Formula	Functional	Shortest Si-Ru distance (adsorbate Si, surface Ru) [Å]	C–H bond distance in the adsorbate [Å]	C–Si bond distance in the adsorbate [Å]
SiCH3 adsorbed on Ru(0001)	rev-vdW-DF2	2.38	1.10	1.88